Simulation summary

According to LDA, neutral vanadium on the Mo site in a sheet of MoVS₄ (36-atom supercell, referenced to the pure elements) (remark: doubtful: it includes the strain energy of another functional's geometry) has a formation energy of -0.07 eV.
At the PBEsol level, the (11-20) surface of PbCdSTe (R3m) (8.4 Å film) shows a theoretical smallest direct gap of 1.476 eV.
According to PBEsol, a (112̄0)-oriented ZrPdAg surface (P6₃/mmc, No. 194) (film 7.1 angstroms in thickness) (remark: doubtful) has a density of states within about 0.2 eV of the Fermi level of 0.910 states/eV per atom.
According to r2SCAN+rVV10, a (112̄0)-oriented Ti₄NiGaN₂ surface (P6̄m2, No. 187) (film 5.9 angstroms in thickness) (remark: doubtful: it includes the strain energy of another functional's geometry) has a surface energy of 2.36 J/m².
According to HSE06, a neutral vacant Tl site (site 2 of 2) in AuTlSb (Pna2₁, No. 33) (24-atom supercell, referenced to the pure elements) (remark: doubtful: it includes the strain energy of another functional's geometry) has a formation energy of 0.58 eV.
At the PET-OMAD-S (machine-learned potential) level, neutral H in an interstitial position in CsTe₂O₆ (Fd3̄m, No. 227) (36-atom supercell, referenced to the pure elements) shows a formation energy of -0.51 eV.
According to LDA, a (112̄0)-oriented Mo₂C surface (R3̄m, No. 166) (film 7.4 angstroms in thickness) has a work function of 4.07 eV. In experiments on Mo2C (phase not stated), the work function is 4.74 eV.
According to PET-OMAD-S (machine-learned potential), a neutral vacant Mo site (next to 8 Mo) in TiTa₂Mo₅ (I4/mmm, No. 139) (32-atom supercell, referenced to the pure elements) has a formation energy of 4.38 eV.
According to r2SCAN, Ag replacing Mg (next to 2 Al, 2 In and 8 Mg) in ordered Mg₃In₀.₅Al₀.₅ (P4/mmm, No. 123) (4.17% Ag doping) has a lattice constant a of 4.406 Å, a lattice constant c of 8.739 Å, a mean distance from the doped site to its 12 nearest neighbours of 3.061 Å and a change in volume per atom of -1.301 %.
According to LDA, A15 Mo₃Si (Pm3̄n, No. 223) has a density of states within about 0.4 eV of the Fermi level of 0.482 states/eV per atom.
According to r2SCAN, neutral Hf on the Ti site in HfWTi₂O₈ (C2, No. 5) (36-atom supercell, referenced to the pure elements) has a formation energy of -1.04 eV.
At the TPSS level, La2Ir4Ge3Si (C222) shows a density of states within about 0.4 eV of the Fermi level of 0.539 states/eV per atom.